[AM05] BiIn7Au4 (No. 215), neutral In monovacancy (V_In) (site 3 of 3), 24-atom cell, from the pure elements (remark: doubtful: it includes the strain energy of another functional's geometry): formation energy = 1.37 eV
[r2SCAN] Co4Rh2MoW (No. 38), neutral Co antisite on the W site (Co_W), 32-atom cell, from the pure elements: formation energy = 0.68 eV
[PET-OMAD-S (machine-learned potential)] Cu2Ge (P4/nmm), neutral Cu-on-Ge antisite, 24-atom cell, Cu-rich: formation energy = 0.69 eV
[PBEsol] Ti5VC3N3 (Pm), neutral C vacancy (next to 5 Ti and 1 V), 24-atom cell, from the pure elements: formation energy = 0.80 eV